First-principles data

[r²SCAN] Sr2EuReO6 (strontium europium rhenium oxide) (C2/m): total magnetic moment per atom = 0.80 μB/atom
[r²SCAN] Ge3PS4Y8 (R-3m): shortest Y–Ge bond length = 2.83 Å, shortest Y–P bond length = 2.83 Å, shortest Y–S bond length = 2.87 Å
[r²SCAN] ordered HgGeAs0.5P1.5 (C2): modulus of hydrostatic compression = 70.6 GPa
[r²SCAN] Fe4Ru8GaSi3 (iron ruthenium gallium silicide) (R-3m): mean atoms-in-molecules (AIM) charge on Fe = 0.67 e, mean atoms-in-molecules (AIM) charge on Ru = -0.59 e, mean atoms-in-molecules (AIM) charge on Ga = 0.44 e, mean atoms-in-molecules (AIM) charge on Si = 0.53 e
[r²SCAN] ScNbIr2Bi2 (Pmn21): per-atom electron population of the occupied Sc(3d) states = 1.8, normalized first moment of the occupied Sc 3d projected density of states about the VBM = -2.05 eV, per-atom electron population of the occupied Nb(4d) states = 4.1, normalized first moment of the occupied Nb 4d projected density of states about the VBM = -2.69 eV, per-atom electron population of the occupied Ir(5d) states = 8.1, normalized first moment of the occupied Ir 5d projected density of states about the VBM = -3.05 eV
[r²SCAN] Eu-Yb-Sn compound EuYbSn (P63/mmc): ε_2^inter(3 eV) = 10, ε_2^inter(5 eV) = 7.4
[r2SCAN+rVV10] Rb2Ce2NpS6 (rubidium cerium neptunium sulfide) (C2/m): energy above the convex hull = 28 meV per atom, atomization energy per atom = 5.10 eV per atom, volumetric mass density = 4.25 g/cc, ΔH_f (incl. SOC) = -2.034 eV per atom
[HSE] Mg14TiVO16 (magnesium titanium vanadium oxide) (Pmmm): calculated energy band gap = 1.77 eV